First-principles data

DFT (r2SCAN) gives durangite (NaAl(AsO4)F) a one-dimensional r.m.s. amplitude of vibration of sodium atoms at 298 K of 0.116 Å, a one-dimensional r.m.s. amplitude of vibration of aluminum atoms at 298 K of 0.065 Å, a one-dimensional r.m.s. amplitude of vibration of arsenic atoms at 298 K of 0.059 Å, a one-dimensional r.m.s. amplitude of vibration of oxygen atoms at 298 K of 0.083 Å and a one-dimensional r.m.s. amplitude of vibration of fluorine atoms at 298 K of 0.081 Å.

DFT (r2SCAN) gives ScAl(BO3)2 (space group R-3, rhombohedral) a one-dimensional r.m.s. amplitude of vibration of scandium atoms at 298 K of 0.064 Å, a one-dimensional r.m.s. amplitude of vibration of aluminum atoms at 298 K of 0.058 Å, a one-dimensional r.m.s. amplitude of vibration of boron atoms at 298 K of 0.063 Å and a one-dimensional r.m.s. amplitude of vibration of oxygen atoms at 298 K of 0.067 Å.

DFT (r2SCAN) predicts that wurtz-kesterite Ag2ZnSiS4 has a one-dimensional r.m.s. amplitude of vibration of silver atoms at 298 K of 0.167 Å, a one-dimensional r.m.s. amplitude of vibration of zinc atoms at 298 K of 0.121 Å, a one-dimensional r.m.s. amplitude of vibration of silicon atoms at 298 K of 0.096 Å and a one-dimensional r.m.s. amplitude of vibration of sulfur atoms at 298 K of 0.114 Å.

DFT (r2SCAN) gives Ba5B4O10F2 (space group C2/c, monoclinic) a one-dimensional r.m.s. amplitude of vibration of barium atoms at 298 K of 0.101 Å, a one-dimensional r.m.s. amplitude of vibration of boron atoms at 298 K of 0.094 Å, a one-dimensional r.m.s. amplitude of vibration of oxygen atoms at 298 K of 0.124 Å and a one-dimensional r.m.s. amplitude of vibration of fluorine atoms at 298 K of 0.128 Å.

DFT (r2SCAN) predicts that lithium magnesium germanate (Li2MgGeO4) (space group Pmn21, orthorhombic) has a one-dimensional r.m.s. amplitude of vibration of lithium atoms at 298 K of 0.101 Å, a one-dimensional r.m.s. amplitude of vibration of magnesium atoms at 298 K of 0.082 Å, a one-dimensional r.m.s. amplitude of vibration of germanium atoms at 298 K of 0.069 Å and a one-dimensional r.m.s. amplitude of vibration of oxygen atoms at 298 K of 0.083 Å.

DFT (r2SCAN) predicts that ThRu4P12 (space group Im-3, cubic) has a one-dimensional r.m.s. amplitude of vibration of thorium atoms at 298 K of 0.086 Å, a one-dimensional r.m.s. amplitude of vibration of ruthenium atoms at 298 K of 0.047 Å and a one-dimensional r.m.s. amplitude of vibration of phosphorus atoms at 298 K of 0.059 Å.

DFT (r2SCAN) gives Co4SnS8 (space group F-43m, cubic) a one-dimensional r.m.s. amplitude of vibration of cobalt atoms at 298 K of 0.072 Å, a one-dimensional r.m.s. amplitude of vibration of tin atoms at 298 K of 0.077 Å and a one-dimensional r.m.s. amplitude of vibration of sulfur atoms at 298 K of 0.080 Å.

DFT (r2SCAN) predicts that V2GeC MAX phase has a one-dimensional r.m.s. amplitude of vibration of vanadium atoms at 298 K of 0.058 Å, a one-dimensional r.m.s. amplitude of vibration of germanium atoms at 298 K of 0.070 Å and a one-dimensional r.m.s. amplitude of vibration of carbon atoms at 298 K of 0.063 Å.

DFT (r2SCAN) gives double perovskite NaSm2IrO6 a one-dimensional r.m.s. amplitude of vibration of sodium atoms at 298 K of 0.086 Å, a one-dimensional r.m.s. amplitude of vibration of samarium atoms at 298 K of 0.076 Å, a one-dimensional r.m.s. amplitude of vibration of iridium atoms at 298 K of 0.059 Å and a one-dimensional r.m.s. amplitude of vibration of oxygen atoms at 298 K of 0.087 Å.

DFT (r2SCAN) predicts that SrAlB3O7 (space group Cmme, orthorhombic) has a one-dimensional r.m.s. amplitude of vibration of strontium atoms at 298 K of 0.070 Å, a one-dimensional r.m.s. amplitude of vibration of aluminum atoms at 298 K of 0.057 Å, a one-dimensional r.m.s. amplitude of vibration of boron atoms at 298 K of 0.058 Å and a one-dimensional r.m.s. amplitude of vibration of oxygen atoms at 298 K of 0.060 Å.

DFT (r2SCAN) gives copper magnesium tin sulfide (Cu2MgSnS4) (space group I-42m, tetragonal) a one-dimensional r.m.s. amplitude of vibration of copper atoms at 298 K of 0.133 Å, a one-dimensional r.m.s. amplitude of vibration of magnesium atoms at 298 K of 0.113 Å, a one-dimensional r.m.s. amplitude of vibration of tin atoms at 298 K of 0.096 Å and a one-dimensional r.m.s. amplitude of vibration of sulfur atoms at 298 K of 0.102 Å.

DFT (r2SCAN) gives MgAl10O16 (space group R3m) a one-dimensional r.m.s. amplitude of vibration of magnesium atoms at 298 K of 0.064 Å, a one-dimensional r.m.s. amplitude of vibration of aluminum atoms at 298 K of 0.057 Å and a one-dimensional r.m.s. amplitude of vibration of oxygen atoms at 298 K of 0.062 Å.